First-principles data

When a substitutional Al impurity at the Hf site paired with a substitutional Al impurity at the Hf site in monoclinic HfO₂ [P2₁/c, no. 14] (total magnetic moment 1 μB for q = -1 and 0 μB for q = -2, metastable configuration at q = -1) is calculated with HISS (remark: one charge is never the lowest (negative U); the host also self-traps holes; such values missed their lab check), the vertical emission energy for radiative capture of a hole by the defect in charge state -2 is 0.27 eV and the vertical optical transition energy for hole ionization at q = -1 is 3.05 eV.